At the RPBE//rev-vdW-DF2 level, MoOI(ads) → MoO(ads) + I(ads) on the Mo(110) surface shows a forward activation barrier from the adsorbed reactant of 0.29 eV.
According to optB88-vdW//rev-vdW-DF2, SiH2OC(CH3)(CHC(CH3)(O))(ads) → SiHOC(CH3)(CHC(CH3)(O))(ads) + H(ads) on Ru(0001) (remark: the same calculation in rev-vdW-DF2 missed its lab check) has a forward activation barrier from the adsorbed reactant of 0.04 eV.
According to r2SCAN+rVV10//rev-vdW-DF2, the breakup of surface-bound TaNF3 into surface-bound TaF3 and N fragments on (10-11)-oriented, N-terminated epsilon-phase TaN (remark: the same calculation in rev-vdW-DF2 missed its lab check) has a forward activation barrier from the adsorbed reactant of 4.24 eV.
According to rev-vdW-DF2, Ir–O bond scission of IrO* to Ir* + O* over Ir(111) (remark: this method missed its lab check; a much lower path may exist) has a forward activation barrier from the adsorbed reactant of 1.73 eV.
At the rev-vdW-DF2 level, SiBr2CH3(ads) → SiBrCH3(ads) + Br(ads) on Si-terminated tetragonal MoSi2(112) (remark: this method missed its lab check) shows a forward activation barrier from the adsorbed reactant of 0.49 eV.
According to optB88-vdW//rev-vdW-DF2, the reaction PF2* → PF* + F* on Si-terminated CoSi2(111) (remark: the same calculation in rev-vdW-DF2 missed its lab check) has a forward activation barrier from the adsorbed reactant of 0.52 eV.
At the optB88-vdW//rev-vdW-DF2 level, CH2(ads) → CH(ads) + H(ads) on the Rh(111) surface (remark: the same calculation in rev-vdW-DF2 missed its lab check) shows a forward activation barrier from the adsorbed reactant of 0.08 eV.
According to rev-vdW-DF2, the reaction SiHI* → SiI* + H* on Si/Ti-terminated C54-TiSi2(131) (axes a < b < c) (remark: this method missed its lab check; the top lies below the separated reactants or products) has a forward activation barrier from the adsorbed reactant of 0.35 eV.